Computed values

* a free-standing (011) film of 8 cation layers cut from polar orthorhombic (Pca21) HfO2, polar axis c, at -1.5% biaxial strain, with 1 × (OH⁻ added on the positive face and H⁺ added on the negative face) per 36 Å² cell: r2SCAN+rVV10 (remark: not checked against measurements) cation interlayer distance d_7,8, counted from the positive polar face 1.649 angstrom
* free-standing (011) slab of polar orthorhombic (Pca21) ZrO$_2$ with 8 cation layers, polar c axis, in-plane lattice parameters relaxed, as-cut surface areas, clean surfaces, faces labeled by the as-cut polarization: r2SCAN+rVV10 (remark: not checked against measurements; the film left that phase as it relaxed, and what it became depends on the search) cation interlayer distance d_7,8, counted from the positive polar face 1.096 angstrom
* free-standing (101) slab of polar orthorhombic (Pca21) Hf$_{0.5}$Zr$_{0.5}$O$_2$ with 8 cation layers, polar axis: c, ordering: alternate Hf and Zr planes, adsorbates per 37 Å²: 1 OH⁻ on positive face, 1 H⁺ on negative face: r2SCAN+rVV10 (remark: not checked against measurements) cation interlayer distance d_7,8, counted from the positive polar face 1.631 angstrom